| Crystal | Symmetry | System | Functional | Result |
|---|---|---|---|---|
| NaLiAg4Cl6 | Cmmm | - | PET-OMat-S+D3(BJ) (machine-learned potential) | ΔHf -1.08 eV/atom |
| Al4Nb2La | I4/mmm | - | r2SCAN meta-GGA | average DOS within approximately ±0.2 eV of the Fermi level 0.799 states/eV per atom |
| ordered Tl2Cd0.5Hg0.5SiTe4 | P-42m | - | r2SCAN meta-GGA | hole conductivity effective mass (directional harmonic mean) 0.606 m_0; mixing energy relative to Tl2HgSiTe4 and Tl2CdSiTe4 in the I-42m structure 0.082 meV atom⁻¹ |
| AlGa5InSb7 | Cm | V_Ga[0] (site 3 of 5), 42-atom host supercell | r2SCAN meta-GGA | largest single-site spin moment (m_max) 0.143 Bohr magnetons |